{"compound": "amorphous gallium zinc oxide with an atomic Ga:Zn ratio of 1:1", "system": "Ga atom (bonded to 4 O at 1.81 to 1.92 Å) (the 6th highest in coupling of 6 such), no defects, quench #3", "method": "r2SCAN with semicore states", "remark": "such values missed their lab check; a learned potential made the glass", "quadrupole coupling C_Q of ⁷¹Ga [MHz]": -21.8}
{"compound": "amorphous gallium zinc oxide with an atomic Ga:Zn ratio of 1:5", "system": "Ga atom (with a share of the trapped electrons; neighbours O at 1.85, 1.93 and 1.96 Å; nearest metal Ga at 2.58 Å; 1.58 Å from the defect) at an O vacancy holding one H (charge -1; as H on metal; the missing O was bonded to 2 Ga and 1 Zn; nearest metals Ga at 1.4 Å, Ga at 1.6 Å, Zn at 1.7 Å, Zn at 3.2 Å and Zn at 3.3 Å)", "method": "HSE06 on r2SCAN geometries", "remark": "such values missed their lab check; a learned potential made the glass; it may ionize in a larger cell; metals trap two of the electrons, and in HSE06 such forms are almost never as stable as charge +1", "quadrupole coupling C_Q of ⁷¹Ga [MHz]": -29.7, "field-gradient asymmetry η": 0.34}
{"compound": "amorphous In-Ga oxide (In:Ga = 1:5)", "system": "Ga atom (bonded to 4 O; 3.38 Å from the defect) at an O vacancy (charge +2; the missing O was bonded to 1 In and 2 Ga; nearest metals Ga at 2.4 Å, Ga at 2.6 Å, In at 2.6 Å, In at 3.0 Å and Ga at 3.1 Å)", "method": "DFT (r2SCAN)", "remark": "such values missed their lab check; a learned potential made the glass; includes a lasting rearrangement of the glass", "quadrupole coupling C_Q of ⁷¹Ga [MHz]": -13.9, "field-gradient asymmetry η": 0.37}
{"compound": "melt-quenched amorphous InGaZnO₄ (quench rate 270 K/ps)", "system": "Ga atom (bonded to 4 O; 3.39 Å from the defect) at two interstitial H from a split H2 (charge 0; as one H on metal and a hydroxyl; the metals nearest to either H are Zn at 1.7 Å, In at 2.1 Å, Zn at 2.5 Å, Zn at 2.5 Å and In at 2.7 Å)", "method": "LAK on r2SCAN geometries", "remark": "such values missed their lab check; a learned potential made the glass", "quadrupole coupling C_Q of ⁷¹Ga [MHz]": -16.9}
{"compound": "amorphous gallium zinc oxide with an atomic Ga:Zn ratio of 2:1", "system": "Ga atom (bonded to 4 O at 1.85 to 1.87 Å), no defects, quench #6", "method": "LAK on r2SCAN geometries", "remark": "such values missed their lab check; a learned potential made the glass", "quadrupole coupling C_Q of ⁷¹Ga [MHz]": 6.7}
{"compound": "amorphous gallium zinc oxide with an atomic Ga:Zn ratio of 5:1", "system": "Ga atom (bonded to 5 O at 1.81 to 2.13 Å), no defects, quench #4", "method": "r2SCAN with semicore states", "remark": "such values missed their lab check; a learned potential made the glass", "quadrupole coupling C_Q of ⁷¹Ga [MHz]": 21.5}
{"compound": "amorphous phase of In-Ga-Zn-O with 4:1:1 cation stoichiometry", "system": "Ga atom (bonded to 4 O; 2.56 Å from the defect) at an O vacancy (charge 0; the missing O was bonded to 2 In and 1 Ga; nearest metals In at 1.3 Å, In at 1.9 Å, Ga at 2.6 Å, Zn at 3.1 Å and In at 3.9 Å)", "method": "HSE06 on r2SCAN geometries", "remark": "such values missed their lab check; a learned potential made the glass", "quadrupole coupling C_Q of ⁷¹Ga [MHz]": 29.2}
{"compound": "amorphous In-Ga oxide (In:Ga = 1:1)", "system": "Ga atom (bonded to 4 O at 1.85 to 1.90 Å), defect-free, quenched sample 6", "method": "LAK on r2SCAN geometries", "remark": "such values missed their lab check; a learned potential made the glass", "quadrupole coupling C_Q of ⁷¹Ga [MHz]": -14.7}
{"compound": "amorphous phase of In-Ga-Zn-O with 1:1:2 cation stoichiometry", "system": "Ga atom (bonded to 4 O at 1.82 to 1.88 Å), no defects, quench #7", "method": "r2SCAN with semicore states", "remark": "such values missed their lab check; a learned potential made the glass", "quadrupole coupling C_Q of ⁷¹Ga [MHz]": 19.4}
{"compound": "amorphous In-Ga-Zn oxide (In:Ga:Zn = 3:2:1)", "system": "Ga atom (bonded to 4 O; to 5 O without the defect; 2.76 Å from the defect) at an O vacancy holding two H (charge +2; as one H on metal and a hydroxyl; the missing O was bonded to 1 In, 1 Ga and 1 Zn; nearest metals Zn at 1.9 Å, Ga at 1.9 Å, In at 2.3 Å, Ga at 3.3 Å and In at 3.7 Å)", "method": "LAK on r2SCAN geometries", "remark": "such values missed their lab check; a learned potential made the glass; the sign means little, as η is near 1", "quadrupole coupling C_Q of ⁷¹Ga [MHz]": -13.4}
{"compound": "amorphous In-Ga-Zn oxide (In:Ga:Zn = 2:1:2)", "system": "Ga atom (bonded to 4 O; to 5 O without the defect; 2.07 Å from the defect) at an O vacancy (charge +2; the missing O was bonded to 1 In, 1 Ga and 2 Zn; nearest metals Ga at 2.1 Å, Zn at 2.4 Å, In at 2.6 Å, Zn at 2.8 Å and In at 3.1 Å)", "method": "HSE06 on r2SCAN geometries", "remark": "such values missed their lab check; a learned potential made the glass; includes a lasting rearrangement of the glass", "quadrupole coupling C_Q of ⁷¹Ga [MHz]": 26.6}
{"compound": "amorphous phase of In-Ga-Zn-O with 1:3:2 cation stoichiometry", "system": "Ga atom (neighbours O at 1.85, 1.87, 1.92 and 1.97 Å; H at 1.75 Å; nearest metal Zn at 2.86 Å; 1.75 Å from the defect) at interstitial H (charge -1; as H on metal; nearest metals Ga at 1.8 Å, Zn at 1.8 Å, Zn at 2.8 Å, In at 2.9 Å and Ga at 3.1 Å)", "method": "DFT (r2SCAN)", "remark": "such values missed their lab check; a learned potential made the glass; usually not the lowest form at this charge", "quadrupole coupling C_Q of ⁷¹Ga [MHz]": 7.0, "field-gradient asymmetry η": 0.44}
{"compound": "amorphous phase of In-Ga-Zn-O with 1:2:1 cation stoichiometry", "system": "Ga atom (neighbours O at 1.84, 1.85 and 1.91 Å; H at 1.64 Å; nearest metal Zn at 2.71 Å; 1.64 Å from the defect) at an O vacancy holding one H (charge +1; as H on metal; the missing O was bonded to 2 In and 1 Ga; nearest metals Ga at 1.9 Å, In at 2.3 Å, In at 2.3 Å, Zn at 3.0 Å and In at 3.7 Å)", "method": "DFT (r2SCAN)", "remark": "such values missed their lab check; a learned potential made the glass", "quadrupole coupling C_Q of ⁷¹Ga [MHz]": 15.8, "field-gradient asymmetry η": 0.54}
{"compound": "amorphous indium gallium oxide with an atomic In:Ga ratio of 1:2", "system": "Ga atom (bonded to 4 O at 1.80 to 1.91 Å) (the 3rd highest in coupling of 3 such), no defects, quench #7", "method": "r2SCAN with semicore states", "remark": "such values missed their lab check; a learned potential made the glass; the sign means little, as η is near 1", "quadrupole coupling C_Q of ⁷¹Ga [MHz]": -20.8}
{"compound": "amorphous phase of In-Ga-Zn-O with 2:3:1 cation stoichiometry", "system": "Ga atom (bonded to 4 O; 3.89 Å from the defect) at an O vacancy with one H 2.6 Å away (charge -1; as H on metal; the missing O was bonded to 3 In; the metals nearest to the vacant site are In at 1.5 Å, In at 2.0 Å, In at 2.3 Å, Ga at 3.1 Å and Zn at 3.2 Å)", "method": "HSE06 on r2SCAN geometries", "remark": "such values missed their lab check; a learned potential made the glass; metals trap two of the electrons, and in HSE06 such forms are almost never as stable as charge +1", "quadrupole coupling C_Q of ⁷¹Ga [MHz]": 8.3}
{"compound": "amorphous phase of In-Ga-Zn-O with 1:4:1 cation stoichiometry", "system": "Ga atom (bonded to 5 O; to 6 O without the defect; 3.35 Å from the defect) at interstitial H (charge -1; as a hydroxyl; nearest metals Ga at 2.4 Å, Ga at 2.5 Å, Ga at 2.6 Å, Ga at 3.0 Å and In at 3.1 Å)", "method": "DFT (r2SCAN)", "remark": "such values missed their lab check; a learned potential made the glass; metals trap two of the electrons, and in HSE06 such forms are almost never as stable as charge +1", "quadrupole coupling C_Q of ⁷¹Ga [MHz]": 22.7, "field-gradient asymmetry η": 0.78}
{"compound": "amorphous phase of In-Ga-Zn-O with 1:3:6 cation stoichiometry", "system": "Ga atom (bonded to 4 O at 1.82 to 1.95 Å), no defects, quench #8", "method": "r2SCAN with semicore states", "remark": "such values missed their lab check; a learned potential made the glass", "quadrupole coupling C_Q of ⁷¹Ga [MHz]": 21.6}
{"compound": "amorphous In-Ga-Zn oxide (In:Ga:Zn = 3:1:2)", "system": "Ga atom (with a share of the trapped electrons; neighbours O at 1.88, 1.88, 2.08 and 2.14 Å; nearest metal In at 2.71 Å; 1.79 Å from the defect) at an O vacancy with one H 2.3 Å away (charge -1; as H on metal; the missing O was bonded to 3 In and 1 Ga; the metals nearest to the vacant site are Ga at 1.8 Å, In at 2.1 Å, In at 2.3 Å, In at 2.7 Å and Zn at 3.0 Å)", "method": "LAK on r2SCAN geometries", "remark": "such values missed their lab check; a learned potential made the glass; the structure isn't a minimum in HSE06; it may ionize in a larger cell; metals trap two of the electrons, and in HSE06 such forms are almost never as stable as charge +1; the sign means little, as η is near 1", "quadrupole coupling C_Q of ⁷¹Ga [MHz]": -20.1, "field-gradient asymmetry η": 0.90}
{"compound": "amorphous phase of In-Ga-Zn-O with 3:1:1 cation stoichiometry", "system": "Ga atom (neighbours O at 1.88, 1.93, 1.95, 1.95 and 1.98 Å; nearest metal Zn at 2.90 Å; 2.38 Å from the defect) at interstitial H (charge +1; as a hydroxyl; nearest metals Ga at 2.4 Å, In at 2.6 Å, Ga at 2.6 Å, In at 2.9 Å and In at 2.9 Å)", "method": "LAK on r2SCAN geometries", "remark": "such values missed their lab check; a learned potential made the glass", "quadrupole coupling C_Q of ⁷¹Ga [MHz]": 16.1, "field-gradient asymmetry η": 0.25}
{"compound": "amorphous In-Ga oxide (In:Ga = 2:1)", "system": "Ga atom (bonded to 5 O; 3.74 Å from the defect) at an O vacancy (charge 0; the missing O was bonded to 2 In and 2 Ga; nearest metals In at 1.8 Å, Ga at 1.8 Å, In at 2.1 Å, Ga at 2.3 Å and Ga at 3.7 Å)", "method": "HSE06 on r2SCAN geometries", "remark": "such values missed their lab check; a learned potential made the glass", "quadrupole coupling C_Q of ⁷¹Ga [MHz]": 16.1}
{"compound": "amorphous Ga2O3", "system": "Ga atom (bonded to 4 O; 2.57 Å from the defect) at interstitial H (charge +1; as a hydroxyl; nearest metals Ga at 2.4 Å, Ga at 2.4 Å, Ga at 2.5 Å, Ga at 2.5 Å and Ga at 2.6 Å)", "method": "HSE06 on r2SCAN geometries", "remark": "such values missed their lab check; a learned potential made the glass", "quadrupole coupling C_Q of ⁷¹Ga [MHz]": 13.7}
{"compound": "amorphous gallium zinc oxide with an atomic Ga:Zn ratio of 1:2", "system": "Ga atom (bonded to 4 O; 3.92 Å from the defect) at an O vacancy holding one H (charge -1; as H on metal; the missing O was bonded to 4 Zn; nearest metals Zn at 1.8 Å, Zn at 1.8 Å, Zn at 2.0 Å, Zn at 2.2 Å and Ga at 3.1 Å)", "method": "LAK on r2SCAN geometries", "remark": "such values missed their lab check; a learned potential made the glass; it may ionize in a larger cell; metals trap two of the electrons, and in HSE06 such forms are almost never as stable as charge +1", "quadrupole coupling C_Q of ⁷¹Ga [MHz]": 13.8}